Relaxed structures from a DFT study of NiCp2 adsorbed on hydroxylated monoclinic ZrO2(-111), with 4.5 bridging OH per nm²

They can include metastable forms and reference structures, such as a clean host or a free molecule. Learned potentials proposed many of the starting structures, and made any amorphous part.

A slab (C10H22NiO78Zr36, net moment 2 μB), relaxed in r2SCAN+rVV10 with the first 45 atoms held:
147
Lattice="11.9703 0 0 -4.9808 11.1149 0 0 0 31" pbc="T T F"
H 0.136 2.003 5.001
H 6.455 5.707 5.001
H 0.808 9.414 5
H 7.439 2.711 5.131
H 1.79 6.416 5.131
H -3.862 10.115 5.135
O -0.314 2.757 5.399
O 6.005 6.461 5.4
O 0.357 10.167 5.4
O 7.946 3.331 5.665
O 2.297 7.037 5.664
O -3.355 10.739 5.665
O 10.665 0.424 6.316
O 5.014 4.129 6.315
O -0.636 7.834 6.316
O 4.149 0.677 6.63
O 8.146 0.699 6.563
Zr 9.684 2.355 6.648
O -1.501 4.382 6.631
O 2.496 4.404 6.561
Zr 4.033 6.059 6.648
O -3.155 8.109 6.562
O 4.819 8.087 6.63
Zr -1.617 9.764 6.647
Zr 3.741 2.632 7.046
Zr -1.91 6.337 7.046
Zr 4.411 10.042 7.046
Zr 6.226 0.108 7.101
Zr 0.575 3.813 7.1
Zr 6.894 7.518 7.101
O 1.75 2.014 7.175
O 8.07 5.719 7.178
O 2.42 9.424 7.178
Zr 0.501 0.4 7.405
Zr 6.821 4.106 7.405
Zr 1.17 7.811 7.405
O 5.89 2.14 7.743
O 0.24 5.845 7.743
O 6.559 9.55 7.743
O -0.659 2.231 8.026
O 5.661 5.936 8.027
O 0.011 9.641 8.027
O 8.57 3.07 8.241
O 2.919 6.775 8.241
O -2.731 10.48 8.24
O 3.797 3.008 8.989
O -1.852 6.721 8.986
O 4.466 10.424 8.993
O 6.69 0.197 9.324
O 1.037 3.898 9.315
O 7.351 7.61 9.319
O 0.242 0.317 9.545
O 6.561 4.018 9.546
O 0.912 7.724 9.547
Zr 5.564 2.029 9.845
Zr -0.087 5.734 9.844
Zr 6.223 9.447 9.856
O 4.248 0.463 10.01
O -1.405 4.17 10.004
O 4.913 7.874 10.019
Zr -0.283 2.34 10.167
Zr 6.036 6.046 10.167
Zr 0.39 9.752 10.169
Zr 8.62 3.56 10.257
Zr 2.967 7.256 10.263
Zr -2.68 10.966 10.258
O 9.742 1.731 10.419
O 4.09 5.426 10.413
O -1.556 9.136 10.42
Zr 8.437 0.156 10.602
Zr 2.774 3.861 10.586
Zr -2.877 7.57 10.579
O 1.779 1.872 10.884
O 8.094 5.585 10.874
O 2.447 9.283 10.889
O 7.306 1.995 11.119
O 1.648 5.691 11.111
O -3.995 9.409 11.108
O 4.542 2.879 11.444
O -1.111 6.582 11.439
O 5.212 10.3 11.46
O -0.211 2.855 12.186
O 6.088 6.522 12.194
O 0.439 10.246 12.196
O 8.986 3.686 12.389
O 3.336 7.342 12.391
O -2.306 11.073 12.397
O 8.086 0.044 12.71
O 2.447 3.75 12.694
O -3.202 7.458 12.681
Zr 1.527 1.778 13.019
Zr 7.841 5.491 13.017
Zr 2.195 9.181 13.02
O 0.266 0.183 13.271
Zr 7.764 2.09 13.313
O 6.589 3.883 13.271
Zr 2.118 5.786 13.33
O 0.935 7.582 13.26
Zr -3.54 9.495 13.314
Zr 4.599 3.255 13.383
Zr -1.052 6.966 13.377
Zr 5.262 10.675 13.429
O 9.841 1.555 13.718
Zr -1.352 3.556 13.764
O 4.186 5.211 13.809
Zr 4.97 7.243 13.785
O -1.464 8.924 13.802
O 6.521 8.877 13.811
Zr -0.679 10.945 13.788
O 5.842 1.49 13.875
O 0.191 5.194 13.872
O 3.319 1.756 14.123
O -2.332 5.474 14.12
O 3.994 9.14 14.078
O 0.377 2.559 14.774
O 6.715 6.273 14.771
O 1.067 9.969 14.767
O 8.659 3.127 15.04
O 2.998 6.842 15.038
O -2.668 10.537 15.043
H 0.885 3.212 15.267
H 7.229 6.925 15.259
H 1.606 10.606 15.25
H 1.868 0.19 15.419
H 8.205 3.884 15.429
H 2.559 7.608 15.424
H 11.276 0.69 15.852
C 5.619 11.053 16.241
H 8.679 1.064 16.319
C 9.21 0.143 16.518
H 6.957 9.323 16.68
C 5.969 9.756 16.722
C 3.734 10.09 17.151
C 4.807 9.16 17.272
H 2.722 9.928 17.491
H 4.743 8.175 17.71
Ni 5.285 10.957 18.387
H 0.224 1.931 18.881
H 9.605 2.484 19.345
C -0.476 1.295 19.401
C 10.125 1.588 19.646
C 11.77 0.005 19.929
H -4.234 10.605 19.885
C 9.554 0.478 20.327
C 5.589 10.614 20.501
H 8.525 0.386 20.64
H 5.467 9.65 20.969

A slab (C10H22NiO78Zr36, net moment 2 μB), relaxed in r2SCAN+rVV10 with the first 45 atoms held:
147
Lattice="11.9703 0 0 -4.9808 11.1149 0 0 0 31" pbc="T T F"
H 0.136 2.003 5.001
H 6.455 5.707 5.001
H 0.808 9.414 5
H 7.439 2.711 5.131
H 1.79 6.416 5.131
H -3.862 10.115 5.135
O -0.314 2.757 5.399
O 6.005 6.461 5.4
O 0.357 10.167 5.4
O 7.946 3.331 5.665
O 2.297 7.037 5.664
O -3.355 10.739 5.665
O 10.665 0.424 6.316
O 5.014 4.129 6.315
O -0.636 7.834 6.316
O 4.149 0.677 6.63
O 8.146 0.699 6.563
Zr 9.684 2.355 6.648
O -1.501 4.382 6.631
O 2.496 4.404 6.561
Zr 4.033 6.059 6.648
O -3.155 8.109 6.562
O 4.819 8.087 6.63
Zr -1.617 9.764 6.647
Zr 3.741 2.632 7.046
Zr -1.91 6.337 7.046
Zr 4.411 10.042 7.046
Zr 6.226 0.108 7.101
Zr 0.575 3.813 7.1
Zr 6.894 7.518 7.101
O 1.75 2.014 7.175
O 8.07 5.719 7.178
O 2.42 9.424 7.178
Zr 0.501 0.4 7.405
Zr 6.821 4.106 7.405
Zr 1.17 7.811 7.405
O 5.89 2.14 7.743
O 0.24 5.845 7.743
O 6.559 9.55 7.743
O -0.659 2.231 8.026
O 5.661 5.936 8.027
O 0.011 9.641 8.027
O 8.57 3.07 8.241
O 2.919 6.775 8.241
O -2.731 10.48 8.24
O 3.797 3.008 8.989
O -1.852 6.721 8.986
O 4.466 10.424 8.993
O 6.69 0.197 9.324
O 1.037 3.898 9.314
O 7.351 7.61 9.319
O 0.242 0.317 9.545
O 6.561 4.017 9.546
O 0.912 7.724 9.547
Zr 5.564 2.029 9.845
Zr -0.087 5.734 9.844
Zr 6.223 9.447 9.856
O 4.248 0.463 10.01
O -1.405 4.17 10.004
O 4.913 7.874 10.019
Zr -0.283 2.34 10.167
Zr 6.036 6.046 10.167
Zr 0.389 9.752 10.17
Zr 8.62 3.56 10.257
Zr 2.967 7.256 10.263
Zr -2.68 10.966 10.258
O 9.742 1.731 10.419
O 4.09 5.426 10.413
O -1.556 9.136 10.42
Zr 8.437 0.156 10.602
Zr 2.775 3.861 10.586
Zr -2.877 7.57 10.579
O 1.779 1.872 10.884
O 8.094 5.585 10.874
O 2.447 9.283 10.889
O 7.306 1.995 11.119
O 1.648 5.691 11.112
O -3.995 9.409 11.108
O 4.543 2.879 11.444
O -1.111 6.582 11.439
O 5.212 10.3 11.46
O -0.21 2.855 12.186
O 6.088 6.521 12.194
O 0.439 10.246 12.196
O 8.986 3.686 12.389
O 3.336 7.342 12.391
O -2.306 11.073 12.397
O 8.086 0.044 12.71
O 2.447 3.75 12.694
O -3.202 7.458 12.681
Zr 1.527 1.778 13.019
Zr 7.841 5.491 13.017
Zr 2.195 9.18 13.02
O 0.266 0.183 13.271
Zr 7.764 2.09 13.313
O 6.589 3.883 13.271
Zr 2.118 5.786 13.33
O 0.935 7.582 13.26
Zr -3.54 9.495 13.314
Zr 4.599 3.255 13.383
Zr -1.052 6.966 13.376
Zr 5.262 10.675 13.429
O 9.841 1.555 13.718
Zr -1.352 3.556 13.763
O 4.186 5.211 13.81
Zr 4.97 7.243 13.785
O -1.464 8.924 13.802
O 6.521 8.877 13.812
Zr -0.679 10.945 13.788
O 5.843 1.49 13.876
O 0.191 5.195 13.872
O 3.319 1.756 14.123
O -2.332 5.474 14.12
O 3.994 9.14 14.077
O 0.376 2.558 14.774
O 6.715 6.274 14.771
O 1.067 9.969 14.767
O 8.66 3.126 15.04
O 2.998 6.842 15.038
O -2.668 10.536 15.043
H 0.885 3.209 15.27
H 7.229 6.926 15.259
H 1.605 10.607 15.25
H 1.867 0.189 15.418
H 8.206 3.882 15.43
H 2.559 7.609 15.424
H 11.254 0.71 15.867
C 5.606 11.059 16.249
H 8.649 1.041 16.332
C 9.194 0.126 16.524
H 6.97 9.347 16.678
C 5.976 9.765 16.72
C 3.734 10.061 17.146
C 4.821 9.146 17.262
H 2.724 9.881 17.481
H 4.771 8.157 17.692
Ni 5.266 10.939 18.395
H -0.737 2.484 18.912
H 0.909 0.419 19.427
C 10.967 1.573 19.427
C -0.133 0.482 19.697
C 9.678 1.242 19.923
H 8.794 1.857 19.853
C 6.103 10.59 20.359
C 4.769 11.059 20.498
H 6.474 9.629 20.681
H 3.949 10.517 20.946
